compound, space group, method, result
Ga3IrY3, C2/m, r2SCAN meta-GGA, density 7.24 g/cm³; energy above competing phases 11 meV/atom; cohesive energy 4.84 eV/atom; states at Fermi level 0.39 per eV per atom
Na4Fe(As3O9)2·4H2O, P-1, r2SCAN+U, density 3.26 g/cm³; energy above competing phases 34 meV/atom